## CH2C(O)NC adsorbed on Ru(10-15)
rev-vdW-DF2 results
C–O bond length in the adsorbate: 1.32 Å

## Ni(CH3N(CH3)CH2C(CH3)O) adsorbed on Ni-terminated δ-Ni2Si(100) (axes b < a < c)
rev-vdW-DF2 results
C–O bond length in the adsorbate: 1.30 Å
C–N bond length in the adsorbate: 1.49 Å

## Al(CH3CH(CH2)CH3)(dmap) adsorbed on Al/Ni-terminated NiAl(110), dmap: 1-dimethylamino-2-propoxide
rev-vdW-DF2 results
C–O bond length in the adsorbate: 1.45 Å
Al–N bond length in the adsorbate: 2.16 Å
maximum C–N bond distance in the adsorbate: 1.49 Å

## Ni(acac) adsorbed on Ni/Si-terminated NiSi(010) (axes b < a < c), acac: acetylacetonate
rev-vdW-DF2 results
C–O bond length in the adsorbate: 1.42 Å
Ni–O bond length in the adsorbate: 2.17 Å

## Co(CO)(NO) adsorbed on Si-terminated CoSi2(111)
rev-vdW-DF2 results
C–O bond length in the adsorbate: 1.15 Å
Co–N bond length in the adsorbate: 1.94 Å
N–O bond length in the adsorbate: 1.42 Å

## Ni(CH₃N(CH₃)CH₂C(CH₃)O) adspecies on the Si-terminated (111) surface of NiSi₂
rev-vdW-DF2 results
C–O bond length in the adsorbate: 1.49 Å
maximum C–N bond distance in the adsorbate: 1.51 Å